| Compound | Case | Theory | Remark | Result |
|---|---|---|---|---|
| gaseous Sb(vinyl)3 | name: trivinylantimony | binary-encounter-Bethe (BEB) theory on G0W0 levels//ωB97X-D3(BJ) | not checked against measurements | total electron-impact ionization cross section at 10 eV 0.341 Å²; total electron-impact ionization cross section at 12 eV 1.81 Å²; total electron-impact ionization cross section at 15 eV 4.48 Å²; total electron-impact ionization cross section at 20 eV 9.20 Å²; total electron-impact ionization cross section at 30 eV 15.7 Å²; total electron-impact ionization cross section at 50 eV 20.4 Å² |
| gaseous Cr(CO)4(PF3) | name: tetracarbonyl(trifluorophosphine)chromium | binary-encounter-Bethe (BEB) theory on Hartree-Fock orbitals with an ωB97M-V threshold | not checked against measurements | total electron-impact ionization cross section at 10 eV 0.417 Å²; total electron-impact ionization cross section at 12 eV 0.958 Å²; total electron-impact ionization cross section at 15 eV 1.71 Å²; total electron-impact ionization cross section at 20 eV 3.67 Å²; total electron-impact ionization cross section at 30 eV 9.22 Å²; total electron-impact ionization cross section at 50 eV 15.2 Å² |
| gaseous SnH2(OH) | name: dihydrido(hydroxo)tin | binary-encounter-Bethe (BEB) theory on G0W0 levels//ωB97X-D3(BJ) | not checked against measurements | total electron-impact ionization cross section at 10 eV 0.188 Å²; total electron-impact ionization cross section at 12 eV 0.504 Å²; total electron-impact ionization cross section at 15 eV 1.48 Å²; total electron-impact ionization cross section at 20 eV 3.13 Å²; total electron-impact ionization cross section at 30 eV 5.25 Å²; total electron-impact ionization cross section at 50 eV 6.77 Å² |
| gaseous MoH3 | name: molybdenum trihydride | binary-encounter-Bethe (BEB) theory on G0W0 levels//ωB97X-D3(BJ) | not checked against measurements | total electron-impact ionization cross section at 10 eV 0.165 Å²; total electron-impact ionization cross section at 12 eV 0.788 Å²; total electron-impact ionization cross section at 15 eV 2.34 Å²; total electron-impact ionization cross section at 20 eV 4.32 Å²; total electron-impact ionization cross section at 30 eV 6.44 Å²; total electron-impact ionization cross section at 50 eV 7.65 Å² |
| gaseous SiI(NMe2)3 | name: tris(dimethylamino)iodosilane | binary-encounter-Bethe (BEB) theory on G0W0 levels//ωB97X-D3(BJ) | not checked against measurements | total electron-impact ionization cross section at 10 eV 0.994 Å²; total electron-impact ionization cross section at 12 eV 2.91 Å²; total electron-impact ionization cross section at 15 eV 6.58 Å²; total electron-impact ionization cross section at 20 eV 14.2 Å²; total electron-impact ionization cross section at 30 eV 25.0 Å²; total electron-impact ionization cross section at 50 eV 33.2 Å² |
| gaseous ZrCl2(NMe2)2 | name: dichlorobis(dimethylamido)zirconium | binary-encounter-Bethe (BEB) theory on G0W0 levels//ωB97X-D3(BJ) | not checked against measurements | total electron-impact ionization cross section at 10 eV 0.283 Å²; total electron-impact ionization cross section at 12 eV 1.21 Å²; total electron-impact ionization cross section at 15 eV 4.57 Å²; total electron-impact ionization cross section at 20 eV 11.0 Å²; total electron-impact ionization cross section at 30 eV 20.0 Å²; total electron-impact ionization cross section at 50 eV 27.1 Å² |
| gaseous CoI(CO)2 | name: dicarbonyliodocobalt | binary-encounter-Bethe (BEB) theory on Hartree-Fock orbitals with an ωB97M-V threshold | not checked against measurements; its ionization threshold is unsure | total electron-impact ionization cross section at 10 eV 0.561 Å²; total electron-impact ionization cross section at 12 eV 1.83 Å²; total electron-impact ionization cross section at 15 eV 3.59 Å² |
| gaseous GeMe(NH2) | name: amido(methyl)germanium | binary-encounter-Bethe (BEB) theory on G0W0 levels//ωB97X-D3(BJ) | not checked against measurements | total electron-impact ionization cross section at 10 eV 0.343 Å²; total electron-impact ionization cross section at 12 eV 1.05 Å²; total electron-impact ionization cross section at 15 eV 2.37 Å²; total electron-impact ionization cross section at 20 eV 4.69 Å²; total electron-impact ionization cross section at 30 eV 7.76 Å²; total electron-impact ionization cross section at 50 eV 9.90 Å² |
| gaseous FeI2(CO)3 | name: tricarbonyldiiodoiron | binary-encounter-Bethe (BEB) theory on G0W0 levels//ωB97X-D3(BJ) | not checked against measurements; a ground state's spin is unsure | total electron-impact ionization cross section at 10 eV 0.535 Å²; total electron-impact ionization cross section at 12 eV 2.51 Å²; total electron-impact ionization cross section at 15 eV 5.43 Å²; total electron-impact ionization cross section at 20 eV 9.67 Å²; total electron-impact ionization cross section at 30 eV 16.3 Å²; total electron-impact ionization cross section at 50 eV 21.4 Å² |
| gaseous GeH(NH2) | name: amidohydridogermanium | binary-encounter-Bethe (BEB) theory on G0W0 levels//ωB97X-D3(BJ) | not checked against measurements | total electron-impact ionization cross section at 10 eV 0.218 Å²; total electron-impact ionization cross section at 12 eV 0.885 Å²; total electron-impact ionization cross section at 15 eV 2.03 Å²; total electron-impact ionization cross section at 20 eV 3.69 Å²; total electron-impact ionization cross section at 30 eV 5.79 Å²; total electron-impact ionization cross section at 50 eV 7.14 Å² |
| gaseous SH(NEtMe) | name: (ethylmethylamido)hydridosulfur | binary-encounter-Bethe (BEB) theory on Hartree-Fock orbitals with an ωB97M-V threshold | not checked against measurements | total electron-impact ionization cross section at 10 eV 0.180 Å² |
| gaseous ScCp2(SH) | name: bis(cyclopentadienyl)(sulfanyl)scandium | binary-encounter-Bethe (BEB) theory on G0W0 levels//ωB97X-D3(BJ) | not checked against measurements | total electron-impact ionization cross section at 10 eV 1.12 Å²; total electron-impact ionization cross section at 12 eV 3.34 Å²; total electron-impact ionization cross section at 15 eV 7.29 Å²; total electron-impact ionization cross section at 20 eV 14.2 Å²; total electron-impact ionization cross section at 30 eV 24.0 Å²; total electron-impact ionization cross section at 50 eV 31.3 Å² |
| gaseous ZrMe4 | name: tetramethylzirconium | binary-encounter-Bethe (BEB) theory on G0W0 levels//ωB97X-D3(BJ) | not checked against measurements | total electron-impact ionization cross section at 10 eV 0.179 Å²; total electron-impact ionization cross section at 12 eV 1.33 Å²; total electron-impact ionization cross section at 15 eV 3.70 Å²; total electron-impact ionization cross section at 20 eV 8.30 Å²; total electron-impact ionization cross section at 30 eV 14.3 Å²; total electron-impact ionization cross section at 50 eV 18.6 Å² |
| gaseous Au(OH) | name: hydroxogold | binary-encounter-Bethe (BEB) theory on Hartree-Fock orbitals with an ωB97M-V threshold | not checked against measurements | total electron-impact ionization cross section at 10 eV 0.0158 Å²; total electron-impact ionization cross section at 12 eV 0.353 Å² |
| gaseous Sc(vinyl)3 | name: trivinylscandium | binary-encounter-Bethe (BEB) theory on G0W0 levels//ωB97X-D3(BJ) | not checked against measurements | total electron-impact ionization cross section at 10 eV 0.293 Å²; total electron-impact ionization cross section at 12 eV 1.83 Å²; total electron-impact ionization cross section at 15 eV 4.36 Å²; total electron-impact ionization cross section at 20 eV 8.75 Å²; total electron-impact ionization cross section at 30 eV 14.8 Å²; total electron-impact ionization cross section at 50 eV 19.4 Å² |
| gaseous AlCl(OEt) | name: chloro(ethoxo)aluminium | binary-encounter-Bethe (BEB) theory on G0W0 levels//ωB97X-D3(BJ) | not checked against measurements | total electron-impact ionization cross section at 10 eV 0.150 Å²; total electron-impact ionization cross section at 12 eV 0.555 Å²; total electron-impact ionization cross section at 15 eV 2.16 Å²; total electron-impact ionization cross section at 20 eV 5.42 Å²; total electron-impact ionization cross section at 30 eV 9.86 Å²; total electron-impact ionization cross section at 50 eV 13.3 Å² |